Calculated properties

amorphous InGaZnO4, In atom (bonded to 5 O; to 6 O without the defect; 2.34 Å from the defect) at an O vacancy (charge 0; the missing O was bonded to 1 In, 1 Ga and 2 Zn; nearest metals Ga at 1.5 Å, Zn at 1.7 Å, In at 2.3 Å, Zn at 2.6 Å and Zn at 3.3 Å) by HSE06 on r²SCAN geometries (remark: such values missed their lab check, which had only other elements; a learned potential made the glass) => quadrupole coupling C_Q of ¹¹⁵In 197 MHz
α-quartz silicon dioxide, aluminum-germanium pair (Al_Si–Ge_Si), charge 0, spin 1/2, about C1 symmetry, nucleus: Ge with 4 O at 1.71 to 1.80 Å, part of the defect, 1.8 Å from the atom with the most spin by DD-PBE0 on HSE06 geometries (remark: HSE06, which gave the structure, may spread the hole too far) => quadrupole coupling eQVzz/h of ⁷³Ge -38.4 MHz, net spin on the atom (in its Voronoi cell) -0.009 electrons
gas-phase reaction Re(CO)5 → Re(CO)4 + CO by ωB97M(2)//PBE0-D3(BJ) (remark: not checked against measurements) => bond dissociation enthalpy at 298 K 213.1 kJ/mol
pair of neutral F and Os atoms in vacuum, lowest electronic state found, relative to the separate atoms by scalar-relativistic CCSD(T) (remark: not checked against measurements) => interaction energy (0.25 Å apart) 6546.2 eV, interaction energy (0.3 Å apart) 4217.6 eV, interaction energy (0.6 Å apart) 539.1 eV, interaction energy (0.7 Å apart) 296.7 eV
Si2N2O/Si(001) interface with a nearby oxygen vacancy, 2.8 Å into the amorphous Si2N2O from interface 2, at a site bonded to 2 Si by r²SCAN (remark: one site in one model; shallow levels aren't counted) => stable charge across the gap of Si 0.00 e
Ti3AlC(001)/m-HfO2(001)/Ti3AlC(001) MIM structure, Ti atom (bonded to 2 O at 2.11 to 2.48 Å and 3 Al at 2.75 to 3.00 Å; bonded to the added O; in the electrode's outer plane) at O on C's site (2.1 Å into the electrode from the electrode's outer plane) in a stack by LAK ΔSCF on r²SCAN geometries (remark: atoms' shifts narrowly missed their lab check; one small model of the interface; the stack's own moments are left out) => core-level Ti 2p3/2 binding energy (from the Fermi level, calibrated to one measured line) 454.22 eV, core-level Ti 2p binding-energy shift (relative to the mean line inside the electrode without the defect) 0.10 eV
SiH2SiH2 on Co/Si-terminated CoSi(100) by rev-vdW-DF2 (remark: this method missed its lab check) => formation energy (against SiH4(g) and H2(g)) -2.16 eV
the gas-phase dissociative electron attachment e⁻ + ZrPhCl3 → ZrPhCl2 + Cl⁻ by B2GP-PLYP-D3(BJ)//ωB97X-D3(BJ) (remark: not checked against measurements) => thermochemical threshold energy at 0 K 1.64 eV
amorphous Al2O3 with 7.2 OH per nm², reaction O-H* + MoO2Cl2 → O-MoO2Cl* + HCl at a full inhibitor layer of benzenethiol (bound by PhSH + OH* → C6H5S* + H2O; 2.7 per nm²), less one molecule per cell,, 1.11 nm² cell, gas at 10 Pa by transition-state theory on HSE06-D3(BJ)//r²SCAN+rVV10 (remark: not checked against measurements; one patch of a glass that a learned potential made; the slab has a lower form; with estimated vibrations) => log10 of the rate constant of the reaction from the adsorbed state in s⁻¹ (400 °C) 3.5
bare Ru(0001) slab, reaction Ru(EtCp)(NC4H4) → Ru(EtCp)* + NC4H4* (Ru(EtCp)(NC4H4) = (ethylcyclopentadienyl)(pyrrolyl)ruthenium), 1.01 nm² cell by RPBE//r²SCAN+rVV10 (remark: not checked against measurements) => reaction energy (from the separated reactants to the adsorbed products) -1.09 eV
clean (100) surface of germanium with p(2×2) ordering of buckled dimers, N atom (in C6H18HfN3; bonded to 2 C and Hf, and to Ge of the surface) of the adsorbed product of the step Hf(NMe2)4 → Hf(NMe2)3* + NMe2*, coverage 0.78 per nm² by HSE06 ΔSCF on r²SCAN+rVV10 geometries (remark: its lab check passed, but had no case like this; the product may have lower forms) => core-level N 1s binding energy (from the vacuum level of the adsorbate-free surface, calibrated to one measured line) 403.93 eV
zinc-blende silicon carbide, oxygen-phosphorus pair (O_C–P_Si), in its lowest form at each charge by DD-r²SCAN (remark: the pair may not be bound; not checked against measurements) => lowest principal value of the elastic dipole (positive if it expands the crystal) (charge +2, Fermi level at the valence band top) -8.1 eV, middle principal value of the elastic dipole (positive if it expands the crystal) (charge +2, Fermi level at the valence band top) -8.1 eV, highest principal value of the elastic dipole (positive if it expands the crystal) (charge +2, Fermi level at the valence band top) 13.8 eV
In(O2CH)⁻ + O2CH channel of dissociative attachment to In(O2CH)2 in the gas phase by B2GP-PLYP-D3(BJ)//ωB97X-D3(BJ) (remark: not checked against measurements) => thermochemical threshold energy at 0 K 1.97 eV
Al3YN4 in Cm, substitutional tungsten on the aluminum site, an ordered alloy, on the 2a site with 4 N neighbours at a mean 1.96 Å by HSE06 (remark: not converged with the cell's size; spin-orbit coupling matters here, and is left out; less sure for a partly filled d or f shell; the host's gap may be too narrow) => transition level above valence band (0/-1) 3.13 eV, transition level below conduction band (0/-1) 0.61 eV
gas-phase dissociative ionization e⁻ + AlMe2(dmae) → AlMe2 + dmae⁺ (rearranged) + 2 e⁻, dmae: 2-dimethylaminoethoxo by B2GP-PLYP-D3(BJ)//ωB97X-D3(BJ) (remark: not checked against measurements) => thermochemical threshold energy at 0 K 10.70 eV
hafnium in place of indium plus added hydrogen close to where amorphous Al2O3 meets the (001) surface of bixbyite-phase In2O3, 3.7 Å into the bixbyite In2O3 from interface 1 by HSE06 (remark: one site in one model; not checked against measurements) => passivation reaction energy (negative if exothermic) exchanging atoms with H2 molecules (Fermi level at mid-gap of bixbyite In2O3) -0.99 eV
hydroxylated monoclinic ZrO2(-111), with 4.5 bridging OH per nm², C atom (bonded to H and 2 C; one of 5 alike) of intact adsorbed aniline, coverage 0.75 per nm² by r²SCAN on r²SCAN+rVV10 geometries (remark: a bond of the surface opens) => Bader charge of C (ground state) 0.07 e, Bader charge of C (with the core hole, counting its charge) -1.25 e, adsorbate's gain of Bader electrons with the core hole (which overstates the charge transfer) 0.14, range of the initial-state C 1s shifts over the like atoms (highest less lowest) 0.25 eV
bare W(110), MoOCl4 adsorbed on a full inhibitor layer of (dimethylamino)trimethylsilane (bound by SiMe3(NMe2) → SiC5H14N* + ½ H2; 2.0 per nm²), less one molecule per cell,, 1.48 nm² cell by r²SCAN+rVV10 (remark: not checked against measurements) => molecular adsorption energy (negative if bound) -6.12 eV
180° domain wall of (010) orientation in HfO2 in its polar orthorhombic Pca2_1 structure, with the tetragonal pattern kept and the polar layers shifted by half a cell, at -1% biaxial strain across the polar axis by LDA on r²SCAN+rVV10 geometries (remark: not checked against measurements) => wall energy 419.5 mJ/m², barrier for the whole wall to move one step (with oxygen staying in its cation tetrahedron) 171.6 mJ/m²
0.5 ML O(3-fold hollow)/Mo(110)-(2×1), O atom (in CHO2; bonded to C, and to 2 Mo of the surface) of reacted HCOOH (split into CHO2 (on Mo) and H (on O)), coverage 0.89 per nm² by r²SCAN ΔSCF on r²SCAN+rVV10 geometries (remark: other products may be lower) => core-level O 1s binding energy (from the Fermi level, calibrated to one measured line) 532.14 eV
diamond cubic Si in Fd-3m, Sb on Si's site next to interstitial C, charge 0, Cs symmetry, local vibrational mode: the 2nd highest of 3, mainly a stretch of Si-C by RPBE at r²SCAN's lattice => harmonic wavenumber (64-site cell, one k-point) 849 cm-1
bare NiSi(010), in the setting Pnma, whose b is the shortest axis, Br atom (bonded to Si of the surface) of adsorbed atomic Br, coverage 0.89 per nm² by RPBE ΔSCF on r²SCAN+rVV10 geometries (remark: its lab check passed, but had no case like this; the thin slab distorts; the surface is metastable, as it has a lower form) => core-level Br 3d5/2 binding energy (from the Fermi level, calibrated to one measured line) 68.89 eV
MoSi2 in I4/mmm, V on Mo's site by r²SCAN (remark: not checked against measurements) => formation energy relative to that of V's most stable site (extreme Mo-rich limit, where a native defect costs no energy) 1.86 eV, formation energy relative to that of V's most stable site (extreme Si-rich limit, where a native defect costs no energy) 0.00 eV, formation energy relative to that of V's most stable site (chemical potentials midway between their two extremes) 0.00 eV
gas-phase reaction AlMe2F → AlMe2 + F by a collision-limit estimate on r²SCAN-D4//PBE0-D3(BJ) (remark: not checked against measurements) => log10 of an upper bound on the high-pressure rate constant in s⁻¹ (200 °C) -56.0, log10 of an upper bound on the high-pressure rate constant in s⁻¹ (300 °C) -43.3, log10 of an upper bound on the high-pressure rate constant in s⁻¹ (400 °C) -34.4
scandium trialuminide in Pm-3m, Ta substituting for Al at the (111) antiphase boundary, with a shift of 1/2[1-10] by r²SCAN (VASP) (remark: not checked against measurements) => segregation energy (on the site nearest the fault plane, negative if bound) -0.196 eV, segregation energy (on the lowest site near the fault, negative if bound) -1.440 eV, change in the fault energy per 1% of sites (of the Al sites, estimated for a dilute random solution) -18.1 mJ/m²
gas-phase reaction BiCl2(SMe) → BiCl2 + SMe by CCSD(T)//PBE0-D3(BJ) (remark: not checked against measurements) => bond dissociation enthalpy at 298 K 215.3 kJ/mol
elementary step Al(C2H5)Br* + * → AlBr* + C2H5* on Al-terminated Al3Ta(110) by RPBE//rev-vdW-DF2 (remark: this method puts whole depositions too far uphill; the surface itself rearranges) => reaction energy (each species adsorbed separately) 0.59 eV
Ni5Al3 in Cmmm, off-center O on Ni's site, the 4h Ni site, with the a axis shorter than b by r²SCAN => relaxation volume (192-site supercell) 3.0 Å³, distance from the defect atom to the nearest Al atom 1.82 Å, displacement of the O defect atom from the center of its site 1.19 Å, Bader charge of the O defect atom -1.75 e
amorphous In-Ga-Zn oxide (In:Ga:Zn = 2:2:1), O atom (bonded to 1 In, 1 Ga and 2 Zn; 3.65 Å from the defect) at interstitial H (charge +1; as a hydroxyl; nearest metals Zn at 2.5 Å, Zn at 2.7 Å, Ga at 2.8 Å, In at 2.8 Å and In at 2.9 Å) by HSE06 on r²SCAN geometries (remark: such values missed their lab check; a learned potential made the glass) => quadrupole coupling C_Q of ¹⁷O 2.20 MHz
CoSi2 thermal ALD with alternating Co(CO)3(NO) and Si2H6 pulses, Co(CO)3(NO) first, on Si-terminated CoSi2(111), doses: 10 Pa for 2 s then 100 Pa for 10 s, with 5 s purges by a mean-field microkinetic model on RPBE//rev-vdW-DF2 (worse than guessing on published processes) (remark: this model missed its lab check; the model has no sink for the precursor's carbon, so any that stays limits growth; saturation is unsure, as dense layers rebuild the surface; no growth of CoSi2; that may be false, as this functional puts deposition too far uphill) => net Co growth per cycle (100 °C) 0.00 atoms/nm², net Si growth per cycle (100 °C) 0.00 atoms/nm², net Co growth per cycle (200 °C) 0.00 atoms/nm², net Si growth per cycle (200 °C) 0.00 atoms/nm², net Co growth per cycle (300 °C) 0.00 atoms/nm², net Si growth per cycle (300 °C) 0.00 atoms/nm²
Ti-site-substituted SrTiO3 in the perovskite structure (1 Hf per 4 f.u.), (001) film at -1% biaxial strain, space group P1, pseudocubic axes a ≤ b by LDA (remark: not checked against measurements; functionals give different space groups; for one orientation of the dopants; the cell is polar, so this may be a frozen ferroelectric's response; omits the quantum motion that keeps real SrTiO3 non-polar; includes local shifts around the defects) => ionic polarization from formal charges 8.4 μC/cm²
PtMg3 in P6_3/mmc, r2SCAN structure by r²SCAN+SOC + Boltzmann transport with a constant mean free path (remark: not checked against measurements) => transverse orbital magnetoresistance Δρ/ρ (averaged over three axes, with field times mean free path at 100 T nm) 2.1 %, transverse orbital magnetoresistance Δρ/ρ (averaged over three axes, with field times mean free path at 1000 T nm) 56 %, longitudinal orbital magnetoresistance Δρ/ρ (averaged over three axes, with field times mean free path at 100 T nm) 0.40 %, longitudinal orbital magnetoresistance Δρ/ρ (averaged over three axes, with field times mean free path at 1000 T nm) 8.6 %